As1 Ba4 Bi1 Br2 [P2/m, No. 10]
functional: r²SCAN shifted to the HSE06 gap + spin-orbit coupling
refractive index n along [010] at λ = 589 nm: 2.61
refractive index along the c axis at 589 nm: 2.73
n(589 nm) for E ⊥ bc: 2.84

Rb2MnU3O12 [R-3m]
functional: r²SCAN+U shifted to the HSE06 gap
ordinary-ray index of refraction at a wavelength of 589 nm: 2.19
refractive index along the c axis at 589 nm: 2.27

alpha-Na2CuP2O7
functional: r²SCAN shifted to the HSE06 gap
refractive index at 589 nm normal to the ab plane: 1.56
refractive index n along [010] at λ = 589 nm: 1.57
refractive index along the a axis at 589 nm: 1.65

LiBaB3S6 [Cc]
functional: r²SCAN shifted to the HSE06 gap
n (λ = 589 nm, E at 14° to c): 1.85
refractive index n along [010] at λ = 589 nm: 2.26
589 nm refractive index along an indicatrix axis inclined at 14° to a: 2.26

Br5 Ca1 Cd1 Rb1 [C2/c, No. 15]
functional: r²SCAN+rVV10 shifted to the HSE06 gap
589 nm refractive index along an indicatrix axis inclined at 10° to a: 1.76
refractive index n along [010] at λ = 589 nm: 1.77
n (λ = 589 nm, E at 12° to c): 1.80

B1 Cs1 Pu1 S4 [P-1, No. 2]
functional: r²SCAN shifted to the HSE06 gap
real part of the refractive index at 589 nm with the electric field 31° off the b axis: 2.02
589 nm refractive index along an indicatrix axis inclined at 52° to a: 2.51
n (λ = 589 nm, E at 21° to c): 2.52

Ag2 F5 Rb1 Zn1 [Immm, No. 71]
functional: r²SCAN shifted to the HSE06 gap
refractive index along the a axis at 589 nm: 1.62
refractive index n along [010] at λ = 589 nm: 1.62
refractive index along the c axis at 589 nm: 1.64

Mo1 N3 Rb3 [Cmcm, No. 63]
functional: r²SCAN shifted to the HSE06 gap
refractive index along the a axis at 589 nm: 2.41
refractive index n along [010] at λ = 589 nm: 2.33
refractive index along the c axis at 589 nm: 2.93